First-principles data

* SnSSe (P2/m), ultrathin sheet, 1-layer: PBEsol+D3(BJ) electron affinity 5.2 eV